Crystal & System & Method & Remark & Result \\
\hline
ferroelectric o-phase (Pca21) Hf$_{0.5}$Zr$_{0.5}$O$_{2}$ (001) layer between two grounded Ti-terminated TiN (111) contacts & 8 cation planes thick, ordered alloy, rock-salt TiN strained to fit the film, abrupt single-domain model, polarization counted from cubic fluorite, with Y in place of all the outermost cations and 1/2 O removed for each outermost cation at its top interface, polarized away from the top interface & r2SCAN+rVV10 & the same calculation in HSE06 missed its lab check; the film became distorted at an interface & electron barrier (interface that the polarization points away from) 1.84 eV; electron barrier (interface that the polarization points toward) 0.38 eV; hole barrier (interface that the polarization points away from) 2.74 eV; hole barrier (interface that the polarization points toward) 4.20 eV \\
ferroelectric o-phase (Pca21) Hf$_{0.5}$Zr$_{0.5}$O$_{2}$ (001) layer between two grounded Ti-terminated TiC (111) contacts & thickness: 8 cation planes, alloy: ordered, electrodes: TiC (B1) strained to the film, model: abrupt single-domain, P reference: cubic fluorite & PBEsol on r2SCAN+rVV10 geometries & the same calculation in HSE06 missed its lab check; the film became distorted at an interface & electron barrier (interface that the polarization points away from) 0.71 eV; electron barrier (interface that the polarization points toward) 0.29 eV \\